At the RPBE level, Zn grain-boundary diffusion in bcc Mo, Σ9 (114)/[1-10] symmetric tilt boundary (remark: the same calculation in r2SCAN missed its lab check) shows a migration barrier of the pair of substitutional Zn and a vacancy on Mo sites (along [1-10]) of 1.09 eV, a migration barrier of the pair of substitutional Zn and a vacancy on Mo sites (along [22-1]) of 1.43 eV, a migration barrier of the Zn interstitial or interstitialcy (along [1-10]) of 0.93 eV and a migration barrier of the Zn interstitial or interstitialcy (along [22-1]) of 1.79 eV.